Computed values

GGA-PBEsol gives InGa4P2Sb3 (R3m) an average DOS within approximately ±0.2 eV of the Fermi level of 0.032 states/eV per atom.
GGA-PBE predicts that BiNi₂Br (#187) (under an applied pressure of 10 GPa) has an average DOS within approximately ±0.2 eV of the Fermi level of 0.383 states/eV per atom and an average vF of 5.171 10⁵ m/s.
LAK predicts that PbHg₂P₂ (#63) (remark: doubtful) has an average DOS within approximately ±0.2 eV of the Fermi level of 0.266 states/eV per atom.
GGA-PBE predicts that Ag2Cu3NiSn2 (Pm) (+3% uniaxial strain along [001]) has an average DOS within approximately ±0.2 eV of the Fermi level of 0.358 states/eV per atom.
r²SCAN gives NiAs-type CrSb (#194) an average DOS within approximately ±0.2 eV of the Fermi level of 0.462 states/eV per atom, an average vF of 4.674 10⁵ m/s, a spin polarization near the Fermi level of 74.73 % and a largest local magnetic moment (spin contribution) of 3.378 μB. As measured, it has an ordered moment of 2.7 μB (B8_1 (NiAs type), for Cr, given as 2S, below Neel point, neutron diffraction).
r²SCAN gives Ti2CN (R-3m) (+3% biaxial strain in the (0001) plane) an average DOS within approximately ±0.2 eV of the Fermi level of 0.313 states/eV per atom and an average vF of 6.127 10⁵ m/s.
revPBE+D3(BJ) gives Ge₂SiC (#115) (ε_biax = +2% in the (001) plane, all other strains zero) an average DOS within approximately ±0.2 eV of the Fermi level of 0.043 states/eV per atom, a strain energy per atom of 9.396 meV/atom and a direction-averaged in-plane stress σip (positive for tension) of 4.409 GPa.
GGA-PBE predicts that WBaGe (#129) (at the lattice parameters of BaMnGe) has an average DOS within approximately ±0.2 eV of the Fermi level of 0.685 states/eV per atom.
RPBE gives PbFe₂BaO₆ (#123) ((001) biaxial strain, ε = -1.6%) an average DOS within approximately ±0.2 eV of the Fermi level of 0.241 states/eV per atom, a spin polarization near the Fermi level of -11.73 % and a largest local magnetic moment (spin contribution) of 2.889 μB.
r²SCAN gives Ge₃Sn (#12) an average DOS within approximately ±0.2 eV of the Fermi level of 0.054 states/eV per atom.
GGA-PBE gives Ti₃BaO₆ (#123) (under an applied pressure of 3 GPa) an average DOS within approximately ±0.2 eV of the Fermi level of 0.367 states/eV per atom, a spin polarization near the Fermi level of 54.27 % and a largest local magnetic moment (spin contribution) of 1.026 μB.
PBE+U predicts that CrTiCa₂O₆ (#123) has an average DOS within approximately ±0.2 eV of the Fermi level of 0.167 states/eV per atom, a spin polarization near the Fermi level of 9.80 % and a largest local magnetic moment (spin contribution) of 2.160 μB.